Calculated properties

We ran PBE0-D3(BJ) on the gas-phase reaction InMe2(O2CH) → InHMe2 + CO2 (remark: not checked against measurements) and found that its activation enthalpy at 298 K (one step) is 139.2 kJ/mol and its activation entropy at 298 K and 1 bar (one step) is 5 J/(mol K).